Computed values

| compound | system | method | remark | avg. Bader charge (bonded Si neighbors, pre-kick) [e] |
|---|---|---|---|---|
| Si(111) surface capped with one H per outermost atom and then modified by adding HF at an areal density of 3.5 nm⁻² | recoil ejection of F from the surface, T = 0 K, cell area A = 1.15 nm², outward recoil ⊥ surface, F bound to 1 surface Si, height −0.28 Å relative to the topmost atom | DFT (r2SCAN) | Bader's method divides the host's own bonds unreliably | 2.10 |